Calculated properties

[r²SCAN] Zn substitution for Ni at the (110) TB in MnP-type NiSi, one segregated atom for every 0.68 nm² of boundary (remark: not checked against measurements): energy of the solute at its most stable segregation site minus that on a substitutional site in bulk NiSi = -0.55 eV